* MgHgPb2As4 in I-4, +1% biaxial (001) strain at constant perpendicular cell length: PBEsol energy relative to the unstrained cell 1.747 meV/atom, mean in-plane stress, positive in tension 0.978 GPa
* Li2AgAsSeS3 in Cm, -1.2% biaxial strain in the (100) plane: MACE-MPA-0 (machine-learned potential) energy relative to the unstrained cell 1.137 meV/atom, mean in-plane stress, positive in tension -0.682 GPa
* B2 AgSc, +0.5% equibiaxial strain in (001): PET-OMat-S (machine-learned potential) energy relative to the unstrained cell 0.150 meV/atom, mean in-plane stress, positive in tension 0.245 GPa
* MgHf2Ni9 in P4/mmm, +1.6% equibiaxial strain in (001): r²SCAN (remark: doubtful) energy relative to the unstrained cell 4.701 meV/atom
* Fe2Co5Ni5 in C2/m, -1% biaxial strain in the (010) plane: PET-OMat-S (machine-learned potential) energy relative to the unstrained cell 1.621 meV/atom, mean in-plane stress, positive in tension -2.477 GPa
* Cd3Hg2Se2Te3 in Cm, -0.8% biaxial strain in the (001) plane: Stillinger-Weber (force field) energy relative to the unstrained cell 1.071 meV/atom, mean in-plane stress, positive in tension -0.689 GPa
* LiYTi2O6 in R3, uniaxially strained by +1% along [11-20]: PBEsol energy relative to the unstrained cell 0.513 meV/atom, uniaxial stress, positive in tension 1.661 GPa
* K3AsP2 in C2/c, +1.6% uniaxial strain along [100], other dimensions held: PET-MAD-S 1.6 (machine-learned potential) energy relative to the unstrained cell 0.766 meV/atom, uniaxial stress, positive in tension 0.449 GPa